crystal	symmetry	theory	formation energy per atom [eV atom⁻¹]
Sr2ZnSn2OS6	P-421m	MS2	-1.29
LiYbW₂O₈	P2/c	r2SCANh	-2.67